Calculated properties

With DFT (PBE), we obtain for AgCa9 in Cmcm, orthorhombic a ΔH_f of -0.07 eV atom⁻¹.
Calculations on Cs2BaCaCl6 in Fm-3m with r²SCAN0 yield a computed band gap of 7.40 eV.
Calculations on Nd2Mg3Te5 in P-3m1 with r²SCAN+rVV10 yield a density of 5.82 g/cm³ and a Fermi-level density of states of 0.162 per eV per atom.
Calculations on AuGaHf in F-43m, cubic with HSE06 hybrid DFT yield a computed lowest direct bandgap of 1.30 eV and a density of 12.21 g/cm³.
Calculations on BaO3Ti in Cmc21, orthorhombic with r2SCAN meta-GGA yield a density of 5.95 g/cm³ and an E_coh of 6.46 eV atom⁻¹. Experimentally, BaO3Ti (phase II) has a density of 6.02 g/cm³ (calculated density, as from X-ray cell).
With r²SCAN+rVV10, we obtain for CaIr2O4 in P2/m, monoclinic a net magnetization of 0.00 Bohr magnetons per atom.
Calculations on CuF6Mn2 in Cmc21, orthorhombic with r²SCAN+U yield a volume of 11.5 Å³ per atom.
With HSE06 hybrid DFT, we obtain for As2BeSi4 in I41/amd, tetragonal a computed lowest direct bandgap of 1.16 eV.
Calculations on Al2BeO6V in P-1, triclinic with r²SCAN+U yield a net magnetization of 0.00 Bohr magnetons per atom.
Calculations on MnCo5Be2 in R-3m with r2SCAN meta-GGA yield a maximum atomic magnetic moment μ_max of 2.77 μ_B, a J_s of 1.42 T, an abs((N_↑ − N_↓)/(N_↑ + N_↓)) at E_F of 40 % and an E(lowest non-FM order) − E(FM) of 92 meV per magnetic atom.
With GW (G0W0@r²SCAN), we obtain for AgAuHgP2 in Cmcm (start: r²SCAN) a computed band gap of 0.37 eV.
Calculations on O5RuV in Cmcm, orthorhombic with r²SCAN+U yield a maximum atomic magnetic moment μ_max of 1.01 μ_B, a J_s of 0.00 T and an E(lowest non-FM order) − E(FM) of -151 meV per magnetic atom.
Calculations on BiSe2Tl in P63/mmc, hexagonal with r²SCAN+rVV10 yield a volume of 29.5 Å³ per atom.
With DFT (PBE), we obtain for GaLi4 in I4/m, tetragonal a volume of 16.6 Å³ per atom.
Calculations on AlF4Li in P21/c, monoclinic with DD-r²SCANH yield a computed band gap of 14.46 eV.
Calculations on FeNbSb in P63mc, hexagonal (ISPIN = 1) with r2SCAN meta-GGA yield a computed lowest direct bandgap of 0.31 eV.
Calculations on BHO2 in P21, monoclinic with r²SCAN+rVV10 yield an energy of exfoliation of 34.8 meV Å⁻².
Calculations on F5FeNi2O in P-421m, tetragonal (element: Fe) with r²SCAN+U (U by linear response) yield a band gap calculated with r2SCAN+U using its own U and without V of 3.25 eV.
Calculations on K2Na2O3 in Immm, orthorhombic with r²SCAN+rVV10 yield a ΔH_f of -1.20 eV atom⁻¹.
With r2SCAN meta-GGA, we obtain for B4Ru5Th2 in Fmmm, orthorhombic a volume of 14.1 Å³ per atom.
With r²SCAN+rVV10, we obtain for Ba2H2O9Sn3 in P-1, triclinic a volume of 13.1 Å³ per atom.
Calculations on CrO5V2 in Cc, monoclinic with r²SCAN+U yield a ΔH_f of -2.45 eV atom⁻¹.
With r2SCAN meta-GGA, we obtain for PtTcTi2 in Fm-3m, cubic a ΔH_f of -0.81 eV atom⁻¹.
With r2SCAN meta-GGA, we obtain for KNpO3 in Pm-3m, cubic a density of 6.87 g/cm³, a decomposition energy (negative if stable) of 40 meV per atom and an E_coh of 5.72 eV atom⁻¹.
Calculations on AuGeLa in P63/mmc, hexagonal with DFT (PBE) yield a ΔH_f of -0.88 eV atom⁻¹.
With DFT (PBE), we obtain for GaNaSe2 in I-42d, tetragonal a density of 3.77 g/cm³ and an E_coh of 3.10 eV atom⁻¹.
Calculations on Al4Zr in P4/nmm, tetragonal with r2SCAN meta-GGA yield a volume of 17.0 Å³ per atom.
With DFT (PBE), we obtain for B3CTa3W in Cmcm, orthorhombic a ΔH_f of -0.67 eV atom⁻¹.
With r2SCAN meta-GGA, we obtain for LuAsTe in P4/nmm a density of 8.71 g/cm³, a decomposition energy (negative if stable) of 62 meV per atom, an E_coh of 4.34 eV atom⁻¹ and a Fermi-level density of states of 0.32 per eV per atom.
With r2SCAN meta-GGA, we obtain for EuO2Pd in P4/mmm, tetragonal a net magnetization of 1.63 Bohr magnetons per atom.
Calculations on C2Cs2CuN4 in R-3m, rhombohedral with the learned potential PET-MAD, at its own relaxed structure and not DFT's yield a volume V after geometry optimisation with a machine-learned force field of 20.34 Å³ per atom, an E_f (MLIP energies, MLIP-relaxed geometries) of -0.083 eV atom⁻¹ and a ML-potential decomposition energy (negative if stable, all structures relaxed with the same potential) of 241 meV per atom.
Calculations on CCo4Fe4 in I4/mmm, tetragonal with r2SCAN meta-GGA yield a ΔH_f of 0.01 eV atom⁻¹.